Task: estimate the LAK on r2SCAN geometries result for an In atom (bonded to 5 O; to 6 O without the defect; 3.95 Å from the defect) at an O vacancy (charge 0; the missing O was bonded to 2 In and 1 Ga; nearest metals Ga at 1.1 Å, In at 2.0 Å, In at 3.0 Å, Zn at 3.2 Å and In at 3.6 Å) in melt-quenched amorphous InGaZnO₄ (quench rate 270 K/ps) (remark: such values missed their lab check, which had only other elements; a learned potential made the glass; includes a lasting rearrangement of the glass).
Answer: C_Q (e²qQ/h) of ¹¹⁵In -330 MHz